DFT results

Crystal, Symmetry, System, Theory, Remark, Volume [Å³ per atom]
Zr3V2NbN6, P3m1, -, MACE-MPA-0 (machine-learned potential), -, 10.9
CoPdNi4, No. 156, uniaxial [11-20] strain of +2.4%, HISS, doubtful: the cell isn't fully relaxed, 12.8
Ba3As2, No. 164, -, rev-vdW-DF2, -, 39.0
Ti2TaCu, No. 123, -, PBEsol, -, 15.5